r2SCAN gives PtNi4La (Cmmm) (remark: doubtful: it includes the strain energy of another functional's geometry) an E_mix (ref. LaNi5 and LaPt5, both P6/mmm) of -93.49 meV/atom.